Calculated properties

rev-vdW-DF2 gives the reaction Al(C2H5)2(EtCp)* → Al(C2H5)2* + (EtCp)* on Al-terminated RuAl(100) (remark: this method puts whole depositions too far uphill) a reaction energy with each species adsorbed separately of 0.08 eV.
optB88-vdW//rev-vdW-DF2 predicts that *SiI3 → *SiI2 + *I on t-WSi2(112) (tetragonal phase, Si-terminated) (remark: not checked against measurements; a pose with a barely broken bond is lower) has a reaction energy with each species adsorbed separately of -0.48 eV.
HSE06-D3(BJ)//r2SCAN+rVV10 predicts that the etch step (*Si)2(*SiF)SiF + HF(g) → (*Si)(*SiF)SiF2 + *SiH (HF breaking the Si-Si back bond; doped with As; As in place of a subsurface Si, two bonds from the site) on Si(100)(2×1) with two F atoms per dimer (one on each Si) (computational cell spanning 1.18 nm² in the surface plane) (remark: not checked against measurements; a state is metallic, and so sensitive to the k-mesh; for very heavy doping, and the dopant's effect is uncertain by about 0.1 eV; its electronic state is in doubt) has a product energy relative to the separated reactants of -0.51 eV.
r2SCAN+rVV10//rev-vdW-DF2 gives *BOH → *OH + *B over W(110) (remark: not checked against measurements) a reaction energy with each species adsorbed separately of -0.12 eV.
RPBE//rev-vdW-DF2 predicts that *CHOH → *HCO + *H over Ir(211) (remark: not checked against measurements) has a reaction energy with each species adsorbed separately of -0.56 eV.
rev-vdW-DF2 predicts that the reaction Al(N(CH3)2)2F* → Al(N(CH3)2)2* + F* on Al/Ir-terminated IrAl(110) (remark: this method puts whole depositions too far uphill) has a reaction energy with each species adsorbed separately of 0.83 eV.
rev-vdW-DF2 gives the reaction Sc(MeCp)2* → Sc(cyclo[C(CH2)CHCHCHCH])(MeCp)* + H* on Al/Sc-terminated Al3Sc(111) (remark: this method puts whole depositions too far uphill) a reaction energy with each species adsorbed separately of 0.07 eV.
RPBE//rev-vdW-DF2 gives the elementary step CHC(O)CF(O)O* + * → CHCO* + OCFO* on Cu(111) (remark: not checked against measurements) a reaction energy with each species adsorbed separately of -1.99 eV.